Ag₂ZnF₅ [Cmcm], (0 0 1) face, t_film = 10.6 Å by MS-B86bl => electronic density of states near the Fermi level (within about 0.2 eV) 0.630 states/eV per atom